Simulation summary

ordered In0.5Ga0.5Se0.25S0.25Te0.5, ultrathin sheet
functional: PET-MAD-S 1.6 (machine-learned potential)
remark: doubtful: the cell and its end members may not have kept one structure
enthalpy of mixing from the two-dimensional end members InGaSeTe and InGaSTe of the same structure type: -0.260 meV per atom